Calculated properties

a-In–Ga–Zn–O with cation ratio In:Ga:Zn = 5:1:6, Zn atom (bonded to 4 O at 1.90 to 2.07 Å), defect-free, quenched sample 7
functional: r2SCAN with semicore states
remark: such values missed their lab check; a learned potential made the glass
⁶⁷Zn quadrupole coupling constant (C_Q): 34.1 MHz